Calculated properties

r²SCAN predicts that V2GaSn2 (Cmce) has a ΔH_f of -0.14 eV per atom.
r²SCAN predicts that Y6CoRh2 (P21/c) has a ΔH_f of -0.42 eV per atom.
r²SCAN predicts that Y5Mg4Cu (P4/mmm) has a ΔH_f of -0.12 eV per atom.
r²SCAN predicts that CmRe2O8 (Fm-3m) has a ΔH_f of -2.14 eV per atom.